DFT results

We ran ωB97M-V//r2SCAN+rVV10 on the reaction Si-H* + PH3 → Si-PH2* + H2 on Si(100)-(2×1), with one H on each dimer atom (1.18 nm² cell) (remark: not checked against measurements) and found that its energy change of reaction from isolated reactants to adsorbed products is -0.25 eV, its reaction energy between isolated reactants and isolated products is -0.21 eV and its product desorption energy is 0.05 eV.